First-principles data

Crystal; Space group; Method; Remark; Result
CsFeCr2O8; #147; r2SCAN+U; -; mean Fe spin moment together with the spin it induces in its surroundings 5 μ_B
FeGe(BO3)2; #2; r2SCAN+U; -; mean Fe spin moment together with the spin it induces in its surroundings 4 μ_B
FeScF6; R-3; r2SCAN+U; -; mean Fe spin moment together with the spin it induces in its surroundings 5 μ_B
C6H10BaNiO11; Cc; r2SCAN+U+rVV10; -; mean Ni spin moment together with the spin it induces in its surroundings 2 μ_B
Ti2CoGa2; #141; r2SCAN; -; mean Ti spin moment together with the spin it induces in its surroundings 0.31 μ_B
Hf2TiTe4; #12; r2SCAN; -; mean Ti spin moment together with the spin it induces in its surroundings 1.51 μ_B
RhPt6Au; #12; r2SCAN; -; mean Rh spin moment together with the spin it induces in its surroundings 1.12 μ_B
C2H14CuF8N2O4V2; #2; r2SCAN+U+rVV10; -; "mean Cu spin moment together with the spin it induces in its surroundings 1 μ_B; mean V spin moment together with the spin it induces in its surroundings 1 μ_B"
AgZnNiF6; C2/c; r2SCAN+U; -; "mean Ag spin moment together with the spin it induces in its surroundings 1 μ_B; mean Ni spin moment together with the spin it induces in its surroundings 2 μ_B"
ZrNbO4; #109; r2SCAN; -; mean Nb spin moment together with the spin it induces in its surroundings 1 μ_B
TiAu; #123; r2SCAN; -; mean Ti spin moment together with the spin it induces in its surroundings 1.06 μ_B
Rb3AgF7; #127; r2SCAN; -; mean Ag spin moment together with the spin it induces in its surroundings 1 μ_B
KMnCl3·2H2O; #2; r2SCAN+U; -; mean Mn spin moment together with the spin it induces in its surroundings 5 μ_B
LiGaCr4Se8; F-43m; r2SCAN; -; mean Cr spin moment together with the spin it induces in its surroundings 3 μ_B
TiRhGa; #194; r2SCAN; With all its spins parallel, the crystal lies 12 meV per spin above this order in r2SCAN, which is far more than in the model. So its spins don't follow the model, and none of these values can be relied on; mean Ti spin moment together with the spin it induces in its surroundings 0.38 μ_B
VNiIr2; #166; r2SCAN; -; mean Ni spin moment together with the spin it induces in its surroundings 0.22 μ_B
TlCu6O8Cl; #225; r2SCAN; -; mean Cu spin moment together with the spin it induces in its surroundings 0.58 μ_B
C20H16Cu2N4O21V8; P-1; r2SCAN+rVV10; -; mean Cu spin moment together with the spin it induces in its surroundings 1 μ_B
Mg14CoMnO16; #123; r2SCAN; -; "mean Co spin moment together with the spin it induces in its surroundings 2.94 μ_B; mean Mn spin moment together with the spin it induces in its surroundings 4.95 μ_B"
FeF2; Pbca; r2SCAN+U; -; mean Fe spin moment together with the spin it induces in its surroundings 4 μ_B
SrPaMoO6; #163; r2SCAN; -; mean Mo spin moment together with the spin it induces in its surroundings 1 μ_B
Al2CrS4; #2; r2SCAN; -; mean Cr spin moment together with the spin it induces in its surroundings 3.95 μ_B
VO2(R); -; r2SCAN+U; -; mean V spin moment together with the spin it induces in its surroundings 1 μ_B
ZnVP2O7; P-1; r2SCAN+U; -; mean V spin moment together with the spin it induces in its surroundings 3 μ_B